Relaxed structures from a DFT study of Si on P's site at the In core of the Lomer edge dislocation in InP (F-43m)

They can include metastable forms and reference structures, such as a clean host or a free molecule. Learned potentials proposed many of the starting structures, and made any amorphous part.

The defect in the dipole's cell (In280P279Si, charge +1), relaxed in r2SCAN:
560
Lattice="20.6708 -20.9767 -2.0937 20.6722 20.9767 2.0832 0 0 16.707" pbc="T T T"
In 9.653 -1.147 -0.069
In 12.392 -1.146 -0.069
In 20.704 -18.759 -0.008
P 22.858 -17.255 -0.007
P 18.729 -17.208 -0.005
In 21.266 -12.772 -0.005
In 25.402 -12.802 -0.007
In 17.215 -12.652 -0.005
In 13.134 -12.454 -0.004
P 23.35 -11.262 -0.006
P 27.555 -11.341 -0.007
P 19.284 -11.2 -0.004
P 11.022 -11.102 -0.004
P 15.236 -11.106 -0.007
In 8.94 -6.943 -0.01
In 13.104 -6.942 -0.012
In 17.2 -6.837 -0.005
In 21.209 -6.743 -0.006
In 25.36 -6.733 -0.007
In 29.584 -6.649 -0.008
In 33.804 -6.649 -0.009
P 11.022 -5.571 -0.027
P 6.934 -5.443 -0.016
P 15.11 -5.442 -0.018
P 19.13 -5.229 -0.007
P 23.239 -5.222 -0.007
P 27.416 -5.171 -0.008
P 35.971 -5.172 -0.009
P 31.694 -5.056 -0.009
In 1.56 -0.761 -0.004
In 5.704 -0.841 -0.024
In 16.34 -0.84 -0.027
In 20.484 -0.76 -0.009
In 24.689 -0.733 -0.007
In 38.698 -0.732 -0.011
In 28.969 -0.646 -0.008
In 34.419 -0.646 -0.009
P 9.117 -2.636 1.985
P 12.927 -2.636 1.985
In 8.582 2.034 2.045
In 13.463 2.035 2.043
P 20.222 -20.201 2.083
In 23.129 -15.779 2.08
In 19.007 -15.743 2.083
P 25.287 -14.314 2.081
P 21.113 -14.248 2.083
P 17.12 -14.082 2.084
In 19.301 -9.754 2.085
In 23.369 -9.76 2.082
In 27.549 -9.792 2.08
In 11.022 -9.707 2.085
In 15.231 -9.71 2.081
P 8.916 -8.343 2.078
P 13.128 -8.343 2.077
P 17.271 -8.252 2.085
P 25.451 -8.251 2.081
P 21.317 -8.219 2.083
P 29.622 -8.201 2.08
In 11.022 -4.242 2.091
In 7.026 -4.037 2.067
In 15.019 -4.036 2.066
In 18.909 -3.768 2.08
In 23.02 -3.738 2.081
In 27.264 -3.66 2.081
In 36.124 -3.66 2.079
In 31.694 -3.508 2.08
P 5.251 -2.276 2.079
P 16.793 -2.275 2.076
P 20.883 -2.218 2.08
P 25.047 -2.203 2.082
P 38.34 -2.203 2.078
P 29.365 -2.113 2.081
P 34.023 -2.113 2.079
In 4.222 2.204 2.073
In 17.822 2.204 2.069
In 22.012 2.218 2.08
In 26.103 2.251 2.082
In 37.285 2.252 2.078
In 29.917 2.759 2.08
In 33.471 2.759 2.08
Si 11.022 3.201 2.077
P 6.476 3.588 2.089
P 15.568 3.589 2.087
P 19.857 3.722 2.082
P 23.987 3.768 2.083
P 27.81 4.071 2.081
P 35.578 4.072 2.08
P 31.694 4.472 2.081
In 8.944 8.011 2.084
In 13.101 8.011 2.083
In 17.314 8.175 2.084
In 21.45 8.205 2.083
In 25.501 8.324 2.081
In 29.583 8.523 2.081
P 11.023 9.611 2.085
P 15.161 9.636 2.084
P 19.366 9.714 2.084
P 23.432 9.777 2.083
P 27.48 9.87 2.078
In 25.516 14.14 2.08
In 17.357 14.244 2.084
In 21.507 14.234 2.083
P 23.586 15.747 2.08
P 19.477 15.755 2.083
In 11.022 4.81 4.147
In 20.707 -18.758 4.173
P 22.865 -17.253 4.171
P 18.732 -17.208 4.172
In 21.266 -12.772 4.17
In 25.402 -12.802 4.167
In 17.214 -12.652 4.173
In 13.135 -12.455 4.173
P 23.35 -11.262 4.17
P 27.55 -11.334 4.173
P 19.284 -11.201 4.172
P 11.022 -11.104 4.174
P 15.235 -11.104 4.173
In 8.919 -6.965 4.174
In 13.125 -6.964 4.173
In 17.197 -6.831 4.172
In 21.208 -6.743 4.171
In 25.359 -6.733 4.169
In 29.583 -6.648 4.168
In 33.804 -6.648 4.167
P 11.022 -5.613 4.173
P 6.94 -5.429 4.173
P 15.104 -5.429 4.172
P 19.129 -5.227 4.171
P 23.237 -5.221 4.17
P 27.415 -5.171 4.169
P 35.972 -5.171 4.167
P 31.694 -5.056 4.168
In 9.06 -1.519 4.177
In 12.986 -1.519 4.176
In 1.546 -0.767 4.176
In 5.631 -0.837 4.181
In 16.413 -0.836 4.178
In 20.499 -0.767 4.171
In 24.692 -0.733 4.17
In 38.696 -0.733 4.167
In 28.969 -0.646 4.169
In 34.419 -0.645 4.168
P 7.901 0.651 4.169
P 14.143 0.653 4.167
P 3.716 0.771 4.174
P 18.328 0.771 4.17
P 22.493 0.776 4.171
P 26.702 0.832 4.17
P 36.685 0.832 4.167
P 30.578 1.379 4.169
P 32.81 1.379 4.169
In 6.671 5.111 4.161
In 15.374 5.111 4.158
In 19.587 5.198 4.169
In 23.709 5.233 4.17
In 27.695 5.505 4.169
In 35.693 5.505 4.168
In 31.694 5.824 4.169
P 8.921 6.465 4.188
P 13.124 6.465 4.186
P 17.428 6.662 4.171
P 21.603 6.728 4.171
P 25.596 6.894 4.17
P 29.588 7.133 4.169
P 33.8 7.134 4.168
In 11.023 11.172 4.171
In 15.167 11.184 4.172
In 19.347 11.216 4.172
In 23.415 11.222 4.171
In 27.486 11.266 4.167
P 17.265 12.726 4.172
P 25.445 12.724 4.171
P 13.094 12.775 4.173
P 21.399 12.757 4.171
In 19.696 17.239 4.171
In 23.807 17.208 4.167
P 21.833 18.759 4.168
P 20.23 -20.203 6.26
In 23.128 -15.778 6.26
In 19.007 -15.743 6.26
P 25.287 -14.312 6.256
P 21.113 -14.247 6.259
P 17.12 -14.082 6.261
In 19.301 -9.755 6.259
In 23.369 -9.76 6.258
In 27.548 -9.788 6.259
In 11.022 -9.707 6.263
In 15.23 -9.71 6.264
P 8.916 -8.343 6.271
P 13.128 -8.342 6.27
P 17.271 -8.252 6.259
P 21.317 -8.219 6.259
P 25.45 -8.248 6.259
P 29.621 -8.199 6.258
In 11.022 -4.249 6.259
In 7.024 -4.043 6.281
In 15.02 -4.042 6.279
In 18.913 -3.773 6.265
In 23.02 -3.738 6.259
In 27.263 -3.66 6.258
In 36.124 -3.66 6.256
In 31.694 -3.507 6.257
P 5.248 -2.283 6.273
P 16.795 -2.282 6.27
P 20.882 -2.217 6.262
P 25.047 -2.203 6.259
P 38.34 -2.203 6.255
P 29.364 -2.112 6.258
P 34.023 -2.112 6.256
In 8.537 2.024 6.293
In 13.507 2.025 6.291
In 4.223 2.198 6.273
In 17.822 2.198 6.269
In 22.008 2.218 6.26
In 26.102 2.252 6.259
In 37.286 2.253 6.255
In 29.917 2.759 6.257
In 33.471 2.759 6.257
P 11.022 3.233 6.289
P 6.479 3.611 6.256
P 15.565 3.611 6.253
P 19.851 3.724 6.26
P 23.984 3.768 6.259
P 27.809 4.072 6.258
P 35.579 4.072 6.256
P 31.694 4.473 6.257
In 8.939 8.027 6.261
In 13.106 8.027 6.26
In 17.313 8.175 6.257
In 21.45 8.204 6.259
In 25.502 8.324 6.258
In 29.582 8.522 6.258
P 11.023 9.617 6.264
P 15.166 9.643 6.265
P 19.366 9.714 6.26
P 23.432 9.775 6.258
P 27.481 9.872 6.258
In 25.519 14.145 6.258
In 17.357 14.244 6.26
In 21.508 14.233 6.259
P 23.587 15.749 6.258
P 19.479 15.755 6.26
P 9.116 -2.644 6.365
P 12.928 -2.643 6.364
In 20.706 -18.759 8.349
P 22.862 -17.254 8.348
P 18.731 -17.208 8.348
In 21.266 -12.771 8.348
In 25.403 -12.801 8.346
P 23.351 -11.262 8.346
P 27.554 -11.339 8.346
P 19.284 -11.2 8.348
In 21.21 -6.745 8.349
In 25.358 -6.73 8.347
In 29.583 -6.646 8.346
In 33.804 -6.646 8.345
P 23.237 -5.22 8.348
P 27.415 -5.17 8.346
P 35.972 -5.17 8.345
P 31.694 -5.054 8.345
In 24.687 -0.732 8.348
In 38.7 -0.732 8.344
In 28.968 -0.645 8.346
In 34.42 -0.645 8.345
P 18.295 0.746 8.349
P 22.486 0.773 8.348
P 26.7 0.831 8.347
P 36.688 0.832 8.343
P 30.577 1.378 8.345
P 32.811 1.379 8.345
In 6.665 5.11 8.348
In 15.38 5.11 8.346
In 19.588 5.199 8.349
In 23.709 5.233 8.348
In 27.695 5.505 8.346
In 35.694 5.505 8.345
In 31.694 5.824 8.346
P 17.429 6.665 8.347
P 21.604 6.73 8.348
P 25.596 6.894 8.347
P 29.588 7.133 8.347
P 33.8 7.134 8.345
In 19.347 11.216 8.348
In 23.415 11.222 8.346
In 27.486 11.266 8.35
P 25.445 12.724 8.345
P 21.399 12.757 8.348
In 19.696 17.239 8.349
In 17.215 -12.652 8.35
In 13.134 -12.454 8.351
P 11.022 -11.102 8.353
P 15.236 -11.106 8.353
In 8.94 -6.945 8.361
In 13.104 -6.945 8.36
In 17.201 -6.839 8.351
P 11.022 -5.573 8.379
P 6.934 -5.446 8.366
P 15.11 -5.445 8.365
P 19.131 -5.231 8.352
In 9.656 -1.167 8.42
In 12.389 -1.166 8.42
In 1.563 -0.762 8.355
In 5.707 -0.842 8.365
In 16.338 -0.841 8.362
In 20.482 -0.762 8.351
P 7.916 0.627 8.361
P 14.128 0.628 8.359
P 3.749 0.746 8.354
In 11.022 4.822 8.367
P 8.922 6.456 8.352
P 13.123 6.456 8.351
In 11.023 11.177 8.35
In 15.169 11.189 8.351
P 17.267 12.728 8.35
P 13.095 12.778 8.351
In 23.803 17.203 8.352
P 21.834 18.759 8.35
P 20.231 -20.205 10.437
In 23.128 -15.779 10.437
In 19.007 -15.744 10.437
P 25.283 -14.308 10.435
P 21.112 -14.247 10.436
P 17.121 -14.083 10.438
In 19.302 -9.756 10.437
In 23.37 -9.762 10.436
In 27.547 -9.788 10.433
In 11.022 -9.703 10.442
In 15.227 -9.705 10.441
P 8.918 -8.339 10.449
P 13.126 -8.339 10.448
P 17.273 -8.255 10.44
P 21.318 -8.222 10.436
P 25.45 -8.249 10.434
P 29.622 -8.199 10.433
In 7.05 -4.013 10.448
In 14.994 -4.011 10.447
In 18.909 -3.766 10.439
In 23.02 -3.736 10.437
In 27.264 -3.659 10.435
In 36.124 -3.659 10.433
In 31.694 -3.507 10.434
P 9.072 -2.588 10.449
P 12.971 -2.587 10.449
P 5.246 -2.28 10.445
P 16.798 -2.279 10.442
P 20.884 -2.216 10.437
P 25.047 -2.203 10.436
P 38.34 -2.203 10.432
P 29.364 -2.112 10.435
P 34.023 -2.112 10.433
In 4.215 2.191 10.445
In 17.83 2.192 10.441
In 22.01 2.217 10.437
In 26.102 2.251 10.436
In 37.286 2.252 10.432
In 29.917 2.759 10.434
In 33.471 2.759 10.434
P 11.022 3.216 10.442
P 6.463 3.619 10.441
P 15.582 3.619 10.439
P 19.854 3.723 10.437
P 23.985 3.768 10.436
P 27.81 4.071 10.434
P 35.578 4.072 10.433
P 31.694 4.472 10.434
In 8.944 8.02 10.441
In 13.101 8.02 10.44
In 17.313 8.175 10.436
In 21.45 8.205 10.436
In 25.501 8.324 10.436
In 29.583 8.523 10.435
P 11.023 9.616 10.439
P 15.162 9.637 10.438
P 19.365 9.714 10.436
P 23.432 9.777 10.434
P 27.48 9.87 10.438
In 25.515 14.137 10.437
In 17.358 14.246 10.438
In 21.506 14.232 10.438
P 23.585 15.745 10.44
P 19.479 15.756 10.438
In 11.022 -4.134 10.451
In 8.511 2.026 10.455
In 13.535 2.027 10.453
In 20.706 -18.759 12.525
P 22.862 -17.255 12.525
P 18.731 -17.208 12.525
In 21.266 -12.772 12.525
In 25.402 -12.802 12.527
In 17.215 -12.652 12.526
In 13.134 -12.455 12.527
P 23.35 -11.262 12.525
P 27.549 -11.334 12.519
P 19.284 -11.201 12.526
P 11.022 -11.105 12.528
P 15.236 -11.107 12.527
In 8.946 -6.925 12.529
In 13.098 -6.924 12.528
In 17.195 -6.832 12.527
In 21.21 -6.744 12.524
In 25.36 -6.732 12.524
In 29.584 -6.648 12.523
In 33.804 -6.648 12.522
P 11.022 -5.548 12.53
P 6.932 -5.437 12.529
P 15.111 -5.436 12.528
P 19.132 -5.232 12.524
P 23.239 -5.222 12.524
P 27.416 -5.171 12.523
P 35.971 -5.171 12.521
P 31.694 -5.056 12.522
In 9.652 -1.218 12.531
In 12.392 -1.216 12.531
In 1.566 -0.762 12.531
In 5.719 -0.837 12.529
In 16.325 -0.835 12.526
In 20.479 -0.762 12.526
In 24.687 -0.732 12.524
In 38.701 -0.732 12.521
In 28.968 -0.645 12.523
In 34.42 -0.645 12.522
P 7.934 0.617 12.53
P 14.111 0.618 12.528
P 3.751 0.743 12.531
P 18.293 0.744 12.526
P 22.485 0.772 12.524
P 26.7 0.831 12.524
P 36.688 0.832 12.52
P 30.577 1.378 12.522
P 32.811 1.379 12.522
In 11.023 4.815 12.526
In 6.661 5.114 12.533
In 15.384 5.114 12.53
In 19.588 5.198 12.526
In 23.709 5.233 12.524
In 27.694 5.504 12.523
In 35.694 5.505 12.521
In 31.694 5.824 12.522
P 8.922 6.455 12.528
P 13.123 6.455 12.527
P 17.433 6.669 12.526
P 21.604 6.73 12.524
P 25.595 6.893 12.524
P 29.588 7.133 12.523
P 33.8 7.133 12.522
In 11.023 11.177 12.528
In 15.169 11.189 12.524
In 19.346 11.214 12.526
In 23.414 11.221 12.524
In 27.489 11.271 12.526
P 17.266 12.728 12.524
P 25.443 12.721 12.526
P 13.094 12.778 12.526
P 21.397 12.755 12.525
In 19.697 17.241 12.526
In 23.807 17.21 12.527
P 21.833 18.76 12.525
P 20.225 -20.204 14.613
In 23.127 -15.777 14.613
In 19.007 -15.744 14.613
P 25.286 -14.314 14.614
P 21.111 -14.246 14.613
P 17.12 -14.083 14.614
In 19.302 -9.755 14.614
In 23.369 -9.76 14.613
In 27.549 -9.792 14.612
In 11.022 -9.702 14.614
In 15.227 -9.704 14.613
P 8.918 -8.338 14.61
P 13.126 -8.338 14.608
P 17.273 -8.254 14.613
P 25.452 -8.251 14.612
P 21.317 -8.22 14.613
P 29.622 -8.201 14.611
In 11.022 -4.131 14.609
In 7.052 -4.009 14.609
In 14.992 -4.007 14.608
In 18.912 -3.768 14.609
In 23.021 -3.736 14.612
In 27.264 -3.66 14.611
In 36.123 -3.66 14.609
In 31.694 -3.508 14.61
P 9.074 -2.585 14.615
P 12.97 -2.584 14.614
P 5.24 -2.284 14.608
P 16.804 -2.282 14.605
P 20.886 -2.217 14.613
P 25.049 -2.203 14.612
P 38.338 -2.203 14.608
P 29.365 -2.113 14.611
P 34.023 -2.112 14.61
In 8.515 2.023 14.613
In 13.53 2.023 14.611
In 4.217 2.192 14.618
In 17.828 2.192 14.614
In 22.01 2.217 14.613
In 26.102 2.252 14.612
In 37.286 2.252 14.609
In 29.917 2.759 14.611
In 33.471 2.759 14.611
P 11.022 3.223 14.594
P 6.465 3.617 14.619
P 15.58 3.618 14.617
P 19.854 3.722 14.614
P 23.985 3.768 14.613
P 27.81 4.072 14.611
P 35.578 4.072 14.61
P 31.694 4.472 14.611
In 8.938 8.026 14.617
In 13.108 8.027 14.616
In 17.314 8.175 14.618
In 21.45 8.204 14.613
In 25.501 8.324 14.612
In 29.582 8.522 14.612
P 11.023 9.616 14.613
P 15.167 9.643 14.61
P 19.366 9.714 14.615
P 23.432 9.776 14.612
P 27.48 9.869 14.612
In 25.521 14.144 14.612
In 17.356 14.244 14.615
In 21.506 14.232 14.612
P 23.583 15.744 14.611
P 19.477 15.755 14.613
P 7.889 0.623 16.7
P 14.155 0.624 16.698
P 3.742 0.743 16.705
P 18.302 0.744 16.701
P 22.49 0.773 16.7
P 26.702 0.831 16.701
P 36.686 0.832 16.697
P 30.577 1.378 16.699
P 32.811 1.379 16.699
In 11.023 4.812 16.716
In 6.668 5.107 16.717
In 15.377 5.107 16.715
In 19.589 5.2 16.702
In 23.709 5.232 16.701
In 27.695 5.504 16.7
In 35.693 5.505 16.699
In 31.694 5.824 16.699
P 8.918 6.465 16.69
P 13.127 6.465 16.689
P 17.43 6.663 16.705
P 21.605 6.73 16.702
P 25.596 6.893 16.7
P 29.588 7.132 16.7
P 33.8 7.133 16.699
In 11.023 11.172 16.705
In 15.167 11.184 16.704
In 19.347 11.216 16.703
In 23.414 11.221 16.701
In 27.489 11.272 16.698
P 17.264 12.726 16.703
P 25.443 12.722 16.699
P 13.094 12.775 16.703
P 21.398 12.756 16.702
In 19.695 17.24 16.701
In 23.804 17.208 16.696
P 21.83 18.759 16.701
